DFT results

compound, space group, case, theory, result
AsF6Rb, "R-3, rhombohedral", -, r²SCAN+rVV10, density 3.98 g/cm³; energy above competing phases -267 meV/atom; cohesive energy 3.85 eV/atom
F6Pb2Sn, "P2/c, monoclinic", -, r²SCAN, net moment 0.00 μB per atom
TlSn2Se2Cl, Pmn21, -, r²SCAN, "hole mass in the heaviest direction 35.11 mₑ; holes' distance to the next band at their edge 0.06 eV; electrons' least distance to the next band, among the states near their edge 0.18 eV; holes' least distance to the next band, among the states near their edge 0.02 eV; mean hole mass within the layers in r2SCAN 0.15 mₑ"
CF2Y2, "R-3m, rhombohedral", -, r²SCAN+rVV10, energy of formation -2.65 eV per atom
Ho3Mg2P2Si2, "R-3m, rhombohedral", element: Mg, "r²SCAN, with a core hole", mean Mg 2p3/2 binding energy with a core hole 48.60 eV; range of the Mg 2p3/2 binding energies over the sites 0.00 eV
Sr3Ga2As4, C2/c, -, the Wannier-Mott model (on r²SCAN's masses and permittivity), radius of the exciton by the Wannier-Mott model 26.3 Å; binding energy of the exciton by the Wannier-Mott model 0.030 eV
BrInTe, "P21/c, monoclinic", -, r²SCAN+rVV10, density 5.14 g/cm³; energy above competing phases -10 meV/atom; cohesive energy 2.90 eV/atom
GaHTe, Cmc21, -, r²SCAN+D4, energy of formation -0.22 eV per atom